DFT results

| Crystal | Space group | Case | Theory | Remark | Result |
|---|---|---|---|---|---|
| Ti5Nb2C6N | P1 | neutral missing titanium atom (site 5 of 5), 28 atoms/cell | HSE | - | density of states within about 0.4 eV of the Fermi level 0.165 states/eV per atom |
| Cu2PdCo4Pt | P4/mmm | - | PBEsol+DMFT | - | largest lasting moment of a d shell in the paramagnet 1.518 μB; largest instantaneous moment of a d shell 1.842 μB; mass enhancement of the quasiparticles 5.527 |
| Ir-Sn compound Ir5Sn7 | I4mm | aluminum-on-tin substitution (site 2 of 3), on 1 of 21 sublattice sites | r²SCAN | - | density of states within about 0.4 eV of the Fermi level 0.364 states/eV per atom |
| La-Ir-Zn compound LaIrZn | Pnma | - | GGA-PBEsol | - | lowest optical phonon at the zone centre (negative if imaginary) 52.86 cm⁻¹ |
| thallium indium bromide Tl4InBr5 | I4/m | - | HSE | - | volume 38 Å³/atom |
| Cu2Al2S3Se | C2 | - | HSEsol | - | theoretical widest gap near the Fermi level 2.785 eV; theoretical gap between filled and empty levels 2.785 eV |
| CuGeNO(010) surface | Pmc21 | d_slab = 13.5 Å | SOGGA | - | electron affinity 4.8 eV |
| strontium calcium iridium silicide SrCaIr2Si2 | P4mm | neutral missing iridium atom, relative to the pure elements, supercell of 24 atoms | OFR2 | doubtful: it includes the strain energy of another functional's geometry | formation energy 2.3 eV |
| Co4B3 | C2/c | neutral Co-on-B antisite (9-fold site), 42-atom cell | GGA-PBEsol | - | density of states within about 0.4 eV of the Fermi level 1.006 states/eV per atom; spin polarisation near the Fermi level -23.63 %; net spin moment of the cell 9.33 μB; largest spin moment on one atom 0.987 μB |
| Ag2In2SSe3 | C2 | - | GGA-PBEsol | - | shear modulus (Hill average) 14.69 GPa; Young's modulus (Hill average) 40.36 GPa; highest zone-centre vibration of the computed cell 294.4 cm⁻¹; Poisson's ratio (Hill average) 0.373; longitudinal speed of sound in a polycrystal 3.595 km/s; transverse speed of sound in a polycrystal 1.616 km/s |
| scandium iridium oxide Sc3IrO | R-3c | (10-10) slab, d_slab = 7.0 Å | GGA-PBEsol | - | density of states within about 0.2 eV of the Fermi level 0.804 states/eV per atom |
| magnesium cyanamide | R-3m | - | LDA | - | theoretical widest gap near the Fermi level 3.727 eV; theoretical gap between filled and empty levels 3.727 eV |
| CaIr2SiGe(100) surface | I4mm | d_slab = 8.2 Å | PET-OMat-S (machine-learned potential) | - | surface energy 1.6 J/m2 |
| PtCl2Br2 | P-1 | tellurium-on-bromine substitution, on 1 of 14 sublattice sites | HISS | doubtful | theoretical widest gap near the Fermi level 1.735 eV |
| BaCuBi | I41md | (110) surface, 8.3 Å film | GGA-PBEsol | - | theoretical band gap 0.3 eV |
| AgBC4P3N | R3m | - | MVS | doubtful | electron effective mass 2.04 m_e |
| ScRuSi | P-62m | Sn substituting for Si (9-fold site), 1 in 9 | r2SCAN+SOC | doubtful: it includes the strain energy of another functional's geometry | substitution energy 1.2 eV |
| Ta-In compound Ta3In | Pm-3n | neutral missing tantalum atom, 32 atoms/cell | r²SCAN | - | density of states within about 0.4 eV of the Fermi level 1.043 states/eV per atom |
| tantalum nickel silicide TaNiSi | R-3m | (10-11) slab, d_slab = 9.9 Å | r²SCAN | - | surface energy 2.3 J/m2 |
| Au-Al compound Au3Al2 | R-3m | (0001) slab, d_slab = 10.3 Å | HSE | - | density of states within about 0.2 eV of the Fermi level 0.303 states/eV per atom |
| Nb2W2S7Te | P3m1 | neutral S-on-W antisite (site 2 of 2), 36-atom cell | r2SCAN+D3(BJ) | doubtful: the cells may differ in a second way, such as a distortion that only some of them made, so their differences needn't come from the stated change | density of states within about 0.4 eV of the Fermi level 0.363 states/eV per atom |
| strontium orthovanadate | R-3m | aluminum-on-vanadium substitution, Al doping level: 12.5% | r2SCAN+D3(BJ)-ATM | - | net spin moment of the cell 2 μB |
| scandium zirconium nitride ScZr2N3 | - | (10-10) film, roughly 11 Å in thickness, corresponding to a {211} face of the cubic parent | HSE | - | work function 4.1 eV |
| Co-Pt compound Co2Pt | I4/mmm | (110) slab, d_slab = 7.4 Å | BEEF-vdW | - | density of states within about 0.2 eV of the Fermi level 1.149 states/eV per atom; spin polarisation near the Fermi level -64.76 %; largest spin moment on one atom 1.907 μB |
| Ge6S3Se2Te | Cm | neutral Te-on-Se antisite (site 2 of 2), 36-atom cell | GGA-PBEsol | - | mean outward shift of the defect site's first shell of neighbours 0.085 Å; largest shift of a host atom 0.124 Å |
| Ba2TiO4 | P21/c | Bi substituting for Ba (8-fold site), 1 in 8 | GGA-PBEsol | - | net spin moment of the cell 1 μB; largest spin moment on one atom 0.180 μB |
| Nb5Mo | P4/mmm | - | MACE-MPA-0 (machine-learned potential) | without LO-TO splitting | highest zone-center phonon 227 cm-1 |
| Ti-In compound TiIn3 | I4/mmm | neutral indium-on-titanium antisite defect, 36-atom supercell, Ti-rich conditions | GGA-PBEsol | - | formation energy 1.8 eV |
| Pd4Fe3Pt5Co4Ni4 | I4mm | - | PET-OMat-S (machine-learned potential) | - | volume 13 Å³/atom |
| W-Pt compound WPt2 | C2/m | - | EAM (force field) | - | volume 16 Å³/atom |
| AlB2N3 | P63/mcm | sheet, 5-layer | N12 | - | theoretical smallest direct gap 3.354 eV |
| CaSb | R3m | (11-20) surface, 7.2 Å film | HSE | - | ionization potential 4.0 eV |